formula  symmetry  system  functional  remark  result
Si-I  -  sulfur–tellurium complex (S_Si–Te_Si)  HSE06  -  E(2+/+) - E_VBM 0.81 eV; E_CBM - E(2+/+) 0.33 eV; E(+/0) - E_VBM 1.04 eV; E_CBM - E(+/0) 0.11 eV
K2GeAs2  Ibam  nickel atom occupying a germanium lattice site  HSE06  -  E(0/-) - E_VBM 0.89 eV; E_CBM - E(0/-) 0.68 eV; E(-/2-) - E_VBM 1.23 eV; E_CBM - E(-/2-) 0.34 eV
aragonite-type SrCO3  -  fluorine atom occupying an oxygen lattice site, site 4c at 0.1 0.25 0.59  r2SCAN with HSE06 band edges  further charges may be stable  E(+/0) - E_VBM 3.37 eV; E_CBM - E(+/0) 3.07 eV; E(0/-) - E_VBM 3.38 eV; E_CBM - E(0/-) 3.06 eV
Mg2Si2As3P  C2  As vacancy, site 2a at 0 0.7 0  DD-RSH-CAM  -  E(3+/2+) - E_VBM 0.33 eV; E_CBM - E(3+/2+) 1.64 eV; E(2+/+) - E_VBM 0.43 eV; E_CBM - E(2+/+) 1.53 eV; E(+/0) - E_VBM 0.84 eV; E_CBM - E(+/0) 1.12 eV